First-principles data

crystal & system & method & remark & calculated bandgap shift upon doping, measured between the host-like band edges [eV] \\
\hline
F-substituted anatase TiO₂ (I41/amd) ([F] = 1.8×10²¹ cm⁻³, 3.12% of O sites) & periodic array of neutral dopants, at the undoped r2SCAN lattice, no spin-orbit coupling & LAK on r²SCAN geometries & the same calculation in HSE06 missed its lab check & 0.134 \\